Calculated properties

We ran r2SCAN on hexagonal MoHf<sub>6</sub>Sb<sub>2</sub> in P-62m, #189 and found that its colour CIELAB (L*) is 77, its colour CIELAB (a*) is 0.00, its colour CIELAB (b*) is 1 and its colour CIELAB (C*) is 1.
We ran r²SCAN+U on FePtO4 in I41md and found that its colour CIELAB (L*) is 58, its colour CIELAB (a*) is -8, its colour CIELAB (b*) is -1 and its colour CIELAB (C*) is 8.
When tetragonal GaTi<sub>5</sub>As<sub>2</sub> in I4/mcm, #140 is calculated with r2SCAN, the colour CIELAB (L*) is 75, the colour CIELAB (a*) is 1, the colour CIELAB (b*) is 6 and the colour CIELAB (C*) is 6.
We ran r2SCAN on tetragonal PdNiLaAs<sub>2</sub> in P4/nmm, #129 and found that its colour CIELAB (L*) is 71, its colour CIELAB (a*) is 2, its colour CIELAB (b*) is 0.00 and its colour CIELAB (C*) is 2.
When tetragonal ZrSc<sub>2</sub>La in P4/mmm, #123 is calculated with r2SCAN, the colour CIELAB (L*) is 83, the colour CIELAB (a*) is 1, the colour CIELAB (b*) is 3 and the colour CIELAB (C*) is 3.
We ran r2SCAN on hexagonal GaIrBa in P6<sub>3</sub>/mmc, #194 and found that its colour CIELAB (L*) is 80, its colour CIELAB (a*) is -1, its colour CIELAB (b*) is 3 and its colour CIELAB (C*) is 3.
When YRhPtSi2 in P4/nmm is calculated with r2SCAN, the colour CIELAB (L*) is 74, the colour CIELAB (a*) is 4, the colour CIELAB (b*) is 2 and the colour CIELAB (C*) is 5.
When MnCu2Al3 in P4/mmm is calculated with r2SCAN, the colour CIELAB (L*) is 82, the colour CIELAB (a*) is 0.00, the colour CIELAB (b*) is -1 and the colour CIELAB (C*) is 1.
We ran r2SCAN on ScPt2Si3 in C2/m and found that its colour CIELAB (L*) is 75, its colour CIELAB (a*) is 1, its colour CIELAB (b*) is 0.00 and its colour CIELAB (C*) is 1.
When tetragonal AlGaRh<sub>2</sub>Fe<sub>2</sub>Zr<sub>2</sub> in P-4m2, #115 is calculated with r2SCAN, the colour CIELAB (L*) is 73, the colour CIELAB (a*) is 0.00, the colour CIELAB (b*) is -3 and the colour CIELAB (C*) is 3.
We ran r2SCAN on HoMoC2 in Pnma and found that its colour CIELAB (L*) is 75, its colour CIELAB (a*) is 2, its colour CIELAB (b*) is 1 and its colour CIELAB (C*) is 3.
When monoclinic Al<sub>3</sub>ZnZr<sub>3</sub> in C2/m, #12 is calculated with r2SCAN, the colour CIELAB (L*) is 74, the colour CIELAB (a*) is 1, the colour CIELAB (b*) is 1 and the colour CIELAB (C*) is 2.
When CuMg4O5 in I4/mmm is calculated with r²SCAN+U, the colour CIELAB (L*) is 34, the colour CIELAB (a*) is 0.00, the colour CIELAB (b*) is 2 and the colour CIELAB (C*) is 2.
We ran r2SCAN on rhombohedral SnIr<sub>8</sub>La<sub>3</sub> in R3m, #160 and found that its colour CIELAB (L*) is 83, its colour CIELAB (a*) is 1, its colour CIELAB (b*) is 7 and its colour CIELAB (C*) is 7.
We ran r2SCAN on orthorhombic GaAgSc in Imm2, #44 and found that its colour CIELAB (L*) is 76, its colour CIELAB (a*) is 4, its colour CIELAB (b*) is 10 and its colour CIELAB (C*) is 10.
We ran r2SCAN on hexagonal BiRhLa in P-62m, #189 and found that its colour CIELAB (L*) is 75, its colour CIELAB (a*) is 1, its colour CIELAB (b*) is -1 and its colour CIELAB (C*) is 1.
We ran r2SCAN on VFeIrGa in F-43m and found that its colour CIELAB (L*) is 78, its colour CIELAB (a*) is 4, its colour CIELAB (b*) is -1 and its colour CIELAB (C*) is 4.
We ran r2SCAN on La3Ni2Rh6Pt in R-3m and found that its colour CIELAB (L*) is 82, its colour CIELAB (a*) is 3, its colour CIELAB (b*) is 4 and its colour CIELAB (C*) is 5.
When rhombohedral Al<sub>3</sub>Zn<sub>5</sub> in R-3m, #166 is calculated with r2SCAN, the colour CIELAB (L*) is 90, the colour CIELAB (a*) is 3, the colour CIELAB (b*) is -5 and the colour CIELAB (C*) is 5.
We ran r2SCAN on orthorhombic CrWV<sub>2</sub> in Immm, #71 and found that its colour CIELAB (L*) is 80, its colour CIELAB (a*) is 0.00, its colour CIELAB (b*) is -1 and its colour CIELAB (C*) is 1.
We ran r2SCAN on cubic Ag<sub>2</sub>MgLa in Fm-3m, #225 and found that its colour CIELAB (L*) is 81, its colour CIELAB (a*) is 1, its colour CIELAB (b*) is 9 and its colour CIELAB (C*) is 9.
When LaHfGe3 in P63/mmc is calculated with r2SCAN, the colour CIELAB (L*) is 77, the colour CIELAB (a*) is 0.00, the colour CIELAB (b*) is 1 and the colour CIELAB (C*) is 1.
When Sc3Zr3RhTe2 in P-62m is calculated with r2SCAN, the colour CIELAB (L*) is 78, the colour CIELAB (a*) is -2, the colour CIELAB (b*) is 6 and the colour CIELAB (C*) is 6.
We ran r2SCAN on cubic TiRhSr<sub>2</sub>O<sub>6</sub> in Fm-3m, #225 and found that its colour CIELAB (L*) is 52, its colour CIELAB (a*) is 1, its colour CIELAB (b*) is -8 and its colour CIELAB (C*) is 8.